{"formula": "LaBiAl2O6", "sg": "P-3m1", "xc": "GGA-PBEsol", "theoretical smallest direct gap [eV]": 2.413}
{"formula": "SnSiC2", "sg": "R3m", "xc": "optB88-vdW", "hole mass (harmonic mean over directions) [m_e]": 0.395}